Calculated properties

r2SCAN+rVV10 gives a shorted capacitor of tetragonal (P4mm) PbZr0.5Ti0.5O3 (001) between Al(001) electrodes (16 cation planes thick, ending in (Zr,Ti)O2 below and PbO above, ordered alloy, fcc Al strained to fit the film, abrupt single-domain model, polarized away from the top interface, planes counted from the interface that the polarization points away from) (remark: not checked against measurements) a layer-resolved density of states at E_F for cation layer 13 of 0.00020 per eV per cation, a layer-resolved density of states at E_F for cation layer 14 of 0.0020 per eV per cation, a layer-resolved density of states at E_F for cation layer 15 of 0.012 per eV per cation and a layer-resolved density of states at E_F for cation layer 16 of 0.15 per eV per cation.
r2SCAN+rVV10 gives hydroxylated rutile SnO2(110), with 4.7 terminal OH and 4.7 bridging OH per nm², after replacing 9.3 OH per nm² by Br (1.29 nm² cell) (remark: sensitive to the slab's thickness) a mean net atomic charge (Bader) before modification, surface Sn that gains 1 added Br neighbors of 2.60 e, an average Bader charge on surface Sn atoms with 1 added Br, after surface modification of 2.46 e, an initial mean bond distance to back-bonded O neighbors, intact bonds, for surface Sn that takes up 1 added Br of 2.078 Å and an average backbond length to O after the modification for surface Sn bound to 1 of the added Br (intact backbonds only) of 2.079 Å.